BaSrHf2O6 [Fm-3m]
functional: SCAN
conduction-band effective mass: 0.49 mₑ

InAlPAs [Pmm2], +2% uniaxial strain along [100], other dimensions held
functional: DFT-PBEsol
conduction-band effective mass: 0.09 mₑ